Calculations on a single Ru adatom on W(110) with Ta in a quarter of its top layer with RPBE (remark: the same calculation in r2SCAN+rVV10 missed its lab check on metal adatoms; the added element's arrangement is assumed) yield a ΔE_ads from the free atom (negative = exothermic) of -6.266 eV.
Calculations on a single Mo adatom on Co(0001) with Pt in a quarter of its top layer with r2SCAN+rVV10 (remark: this method missed its lab check on metal adatoms; functionals disagree on its spin; the added element's arrangement is assumed) yield a ΔE_ads from the free atom (negative = exothermic) of -3.412 eV.
With RPBE, we obtain for a lone Cu atom adsorbed on Ru(0001) with both in-plane lattice constants expanded by 3% (remark: the same calculation in r2SCAN+rVV10 missed its lab check on metal adatoms) a ΔE_ads from the free atom (negative = exothermic) of -2.821 eV.
With GGA-PBEsol, we obtain for a single Ru adatom on a coherently strained Nb bilayer on a substrate of Ta(110) (remark: the same calculation in r2SCAN+rVV10 missed its lab check on metal adatoms; the added element's arrangement is assumed) a ΔE_ads from the free atom (negative = exothermic) of -7.132 eV.
Calculations on a single adatom of Mo on Cu(100) with one quarter of its top-layer sites taken by Al with GGA-PBEsol (remark: the same calculation in r2SCAN+rVV10 missed its lab check on metal adatoms; the added element's arrangement is assumed) yield a ΔE_ads from the free atom (negative = exothermic) of -3.220 eV.
Calculations on a single Rh adatom on two layers of pseudomorphic Rh on Ir(111) with GGA-PBEsol (remark: the same calculation in r2SCAN+rVV10 missed its lab check on metal adatoms; functionals disagree on its spin; the added element's arrangement is assumed) yield a ΔE_ads from the free atom (negative = exothermic) of -5.132 eV.
With RPBE, we obtain for a single Cu adatom on Rh(111) with a quarter monolayer of S (remark: the same calculation in r2SCAN+rVV10 missed its lab check on metal adatoms; the added element's arrangement is assumed) a ΔE_ads from the free atom (negative = exothermic) of -2.440 eV.
Calculations on an adsorbed Co monomer on Mo(110) with a quarter monolayer of Co alloyed into the top layer with RPBE (remark: the same calculation in r2SCAN+rVV10 missed its lab check on metal adatoms; the added element's arrangement is assumed) yield a ΔE_ads from the free atom (negative = exothermic) of -3.997 eV.
Calculations on a single Si adatom on Si(111), with one H on each top Si atom with r2SCAN+rVV10 (remark: not checked against measurements; it has partly or wholly broken a bond of the surface) yield a ΔE_ads from the free atom (negative = exothermic) of -2.414 eV.